Calculated properties

Calculations on substitutional carbon on the oxygen site in m-hafnium oxide (3-fold Hf-coordinated O site, mean distance 2.08 Å, total magnetic moment 0 μB for q = +2 and 1 μB for q = +1, metastable configuration for q = +2) with HSE06 (remark: one charge is never the lowest (negative U); the spin is unsure; a lower electronic state was found; such values missed their lab check) yield a reorganisation energy λ for q = +2, starting at the q = +1 equilibrium geometry of 1.25 eV, a Huang–Rhys factor in charge state +2, starting from the geometry of charge state +1 of 31, an effective phonon energy at charge +2, +2/+1 configuration coordinate of 35 meV, a reorganisation energy λ for q = +1, starting at the q = +2 equilibrium geometry of 1.23 eV, a Huang–Rhys factor in charge state +1, starting from the geometry of charge state +2 of 32 and an effective phonon energy at charge +1, +2/+1 configuration coordinate of 33 meV.
Calculations on substitutional tungsten on the hafnium site in HZO [Pc] (net magnetization 0 μB (q = +2), 1 μB (q = +1)) with r2SCAN (remark: such values missed their lab check) yield a reorganisation energy λ for q = +2, starting at the q = +1 equilibrium geometry of 0.87 eV, a Huang–Rhys factor in charge state +2, starting from the geometry of charge state +1 of 18, an effective phonon energy at charge +2, +2/+1 configuration coordinate of 41 meV, a reorganisation energy λ for q = +1, starting at the q = +2 equilibrium geometry of 0.86 eV, a Huang–Rhys factor in charge state +1, starting from the geometry of charge state +2 of 18 and an effective phonon energy at charge +1, +2/+1 configuration coordinate of 40 meV.
With DD-r2SCAN, we obtain for silver at an interstitial site in 4H-silicon carbide (net magnetization 0 μB (q = +1), 1 μB (q = 0)) (remark: one charge is never the lowest (negative U); from an extrapolated curve; such values missed their lab check) a reorganisation energy λ for q = 0, starting at the q = +1 equilibrium geometry of 1.54 eV.
With HISS, we obtain for hydrogen at an interstitial site neighboring a lattice vacancy in silicon (net magnetization 0 μB (q = +1), 1 μB (q = 0)) (remark: such values missed their lab check) a reorganisation energy λ for q = +1, starting at the q = 0 equilibrium geometry of 0.19 eV, a Huang–Rhys factor in charge state +1, starting from the geometry of charge state 0 of 14, an effective phonon energy at charge +1, +1/0 configuration coordinate of 14 meV, a reorganisation energy λ for q = 0, starting at the q = +1 equilibrium geometry of 0.05 eV, a Huang–Rhys factor in charge state 0, starting from the geometry of charge state +1 of 3.6 and an effective phonon energy at charge 0, +1/0 configuration coordinate of 14 meV.
Calculations on substitutional arsenic on the oxygen site in alpha-quartz silica [P3_221] (net spin moment: 1 μB for charge +2, 0 μB for charge +1, metastable defect configuration for charge +2) with HSE06 (remark: the spin is unsure; a lower state was found; such values missed their lab check) yield a reorganisation energy λ for q = +2, starting at the q = +1 equilibrium geometry of 1.38 eV, a Huang–Rhys factor in charge state +2, starting from the geometry of charge state +1 of 57, an effective phonon energy at charge +2, +2/+1 configuration coordinate of 19 meV, a reorganisation energy λ for q = +1, starting at the q = +2 equilibrium geometry of 1.66 eV, a Huang–Rhys factor in charge state +1, starting from the geometry of charge state +2 of 92 and an effective phonon energy at charge +1, +2/+1 configuration coordinate of 15 meV.
With HSE06, we obtain for a nitrogen vacancy in β-silicon nitride (3-fold Si-coordinated N site, mean distance 1.73 Å, total magnetic moment 1 μB for q = +2 and 0 μB for q = +1) (remark: one charge is never the lowest (negative U); from an extrapolated curve; such values missed their lab check) a reorganisation energy λ for q = +2, starting at the q = +1 equilibrium geometry of 1.26 eV and a Huang–Rhys factor in charge state +2, starting from the geometry of charge state +1 of 34.
With DD-r2SCAN, we obtain for Br on O's site in α-Al2O3 [R-3c] (net spin 1 μB at charge +4 and 2 μB at charge +3, in a metastable form at charge +3) (remark: it has rearranged away from the named sites; one charge is never the lowest (negative U); the spin is unsure; an unsure charge correction; such values missed their lab check) a reorganisation energy λ for q = +4, starting at the q = +3 equilibrium geometry of 2.35 eV, a Huang–Rhys factor in charge state +4, starting from the geometry of charge state +3 of 44, an effective phonon energy at charge +4, +4/+3 configuration coordinate of 48 meV, a reorganisation energy λ for q = +3, starting at the q = +4 equilibrium geometry of 2.52 eV, a Huang–Rhys factor in charge state +3, starting from the geometry of charge state +4 of 86 and an effective phonon energy at charge +3, +4/+3 configuration coordinate of 26 meV.
With DD-r2SCAN, we obtain for an indium vacancy neighboring substitutional lithium on the zinc site in IGZO [P2/m] (cation-ordered structure, In site coordinated by 6 O, average distance 2.19 Å, total magnetic moment 1 μB for q = -1 and 2 μB for q = -2, metastable configuration for q = -1) (remark: may be a broken-symmetry spin state; one charge is never the lowest (negative U); such values missed their lab check) a reorganisation energy λ for q = -1, starting at the q = -2 equilibrium geometry of 1.00 eV, a Huang–Rhys factor in charge state -1, starting from the geometry of charge state -2 of 30, an effective phonon energy at charge -1, -1/-2 configuration coordinate of 28 meV, a reorganisation energy λ for q = -2, starting at the q = -1 equilibrium geometry of 1.42 eV, a Huang–Rhys factor in charge state -2, starting from the geometry of charge state -1 of 41 and an effective phonon energy at charge -2, -1/-2 configuration coordinate of 31 meV.
With r2SCAN, we obtain for substitutional fluorine on the nitrogen site in gallium nitride (net magnetization 0 μB (q = +2), 1 μB (q = +1)) (remark: one charge is never the lowest (negative U); such values missed their lab check) a reorganisation energy λ for q = +2, starting at the q = +1 equilibrium geometry of 1.18 eV.
Calculations on cobalt at a substitutional site in germanium (net magnetization 0 μB (q = +1), 1 μB (q = 0)) with DD-r2SCAN (remark: may be a broken-symmetry spin state; one charge would lose its carrier to a band; this level is far from its measurements; such values missed their lab check) yield a reorganisation energy λ for q = +1, starting at the q = 0 equilibrium geometry of 0.02 eV, a Huang–Rhys factor in charge state +1, starting from the geometry of charge state 0 of 1.2, an effective phonon energy at charge +1, +1/0 configuration coordinate of 19 meV, a reorganisation energy λ for q = 0, starting at the q = +1 equilibrium geometry of 0.02 eV, a Huang–Rhys factor in charge state 0, starting from the geometry of charge state +1 of 1.2 and an effective phonon energy at charge 0, +1/0 configuration coordinate of 19 meV.
Calculations on substitutional ruthenium on the aluminum site in aluminum nitride (net magnetization 0 μB (q = +1), 1 μB (q = 0)) with DD-r2SCAN (remark: such values missed their lab check) yield a reorganisation energy λ for q = +1, starting at the q = 0 equilibrium geometry of 0.82 eV, a Huang–Rhys factor in charge state +1, starting from the geometry of charge state 0 of 12, an effective phonon energy at charge +1, +1/0 configuration coordinate of 63 meV, a reorganisation energy λ for q = 0, starting at the q = +1 equilibrium geometry of 0.83 eV, a Huang–Rhys factor in charge state 0, starting from the geometry of charge state +1 of 12 and an effective phonon energy at charge 0, +1/0 configuration coordinate of 61 meV.